Task: estimate the HSE12s result for V5Se2S2 [C2/m] (+3.6% biaxial strain in the (001) plane, other dimensions held).
Answer: density of states within about 0.2 eV of the Fermi energy 0.418 states/eV per atom, strain energy 35.06 meV/atom and average in-plane stress (tensile positive) 9.712 GPa